Computed values

Pd6As2Se (C2/m) | r2SCAN meta-GGA | D(EF): 0.44 per eV per atom
RhYP (P-6m2) | r2SCAN meta-GGA | D(EF): 0.53 per eV per atom
Ca8PtZn2 (Cm) | r2SCAN meta-GGA | D(EF): 0.76 per eV per atom
Mg2SnN (R-3m) | r2SCAN meta-GGA | D(EF): 0.24 per eV per atom
AlVNb (Pnma) | r2SCAN meta-GGA | D(EF): 0.82 per eV per atom
Zn5Ag5Ca2 (Pmmm) | r2SCAN meta-GGA | D(EF): 0.42 per eV per atom
SnCu2Pa (P63/mmc) | r2SCAN meta-GGA | D(EF): 0.44 per eV per atom
GaIn2Y6 (P-62m) | r2SCAN meta-GGA | D(EF): 0.59 per eV per atom
OsMnNa2O6 (I4/m) | r²SCAN+U | D(EF): 0.25 per eV per atom
Sc4IrSb (P21/m) | r2SCAN meta-GGA | D(EF): 0.78 per eV per atom
NiMnY2Ge4 (Amm2) | r2SCAN meta-GGA | D(EF): 0.50 per eV per atom
Ag5SF2 (Cm) | r2SCAN meta-GGA | D(EF): 0.14 per eV per atom
Sc4PdGe3 (Pmm2) | r2SCAN meta-GGA | D(EF): 0.59 per eV per atom
Zn2Pd2Mg7 (C2/m) | r2SCAN meta-GGA | D(EF): 0.28 per eV per atom
Cu2MgYGe2 (P-3m1) | r2SCAN meta-GGA | D(EF): 0.33 per eV per atom
WCo2Ni6 (C2/m) | r2SCAN meta-GGA | D(EF): 0.97 per eV per atom
AlIr2NbSr (I-4m2) | r2SCAN meta-GGA | D(EF): 0.83 per eV per atom
AlGa3V4 (Pm) | r2SCAN meta-GGA | D(EF): 0.34 per eV per atom
ZrNiPt (Cmcm) | r2SCAN meta-GGA | D(EF): 0.66 per eV per atom
RuNi2La3 (P4/mmm) | r2SCAN meta-GGA | D(EF): 0.50 per eV per atom
V6AuGe (Pm-3) | r2SCAN meta-GGA | D(EF): 1.10 per eV per atom
Sr2GaTcO6 (Fm-3m) | r2SCAN meta-GGA | D(EF): 0.30 per eV per atom
AuScSi (P-6m2) | r2SCAN meta-GGA | D(EF): 0.12 per eV per atom
Ti3Mn2 (P4/mmm) | r2SCAN meta-GGA | D(EF): 1.00 per eV per atom